Simulation summary

With r2SCAN on r2SCAN+rVV10 geometries, we obtain for a surface Mo atom (bonded to H and 10 Mo, and to Si of the adsorbate; level with the adsorbate-free surface's top heavy atom; one of 2 alike) beside reacted SiH3Cl (split into SiH2 (on Mo), H (on Mo) and Cl (on Mo)) on bare Mo(110) surface (coverage 0.89 per nm²) (remark: other products may be lower) a ground-state partial charge on Mo from Bader analysis of 0.14 e, a final-state Bader charge of Mo, including the core-hole charge of -0.35 e and an initial-state Mo 3d5/2 CLS range over like atoms (max − min) of 0.31 eV.
With r²SCAN, we obtain for W on Mo's site next to a vacancy of S in 2H-MoS2 in P63/mmc (2H polytype, at the measured lattice, charge 0, atom: Mo with 5 S at 2.37 to 2.39 Å and 1 W at 3.06 Å, 2.4 Å from the defect) a ground-state q_Bader(Mo) of 1.08 e and a Bader charge difference Δq of Mo (defective minus pristine crystal) of -0.16 e.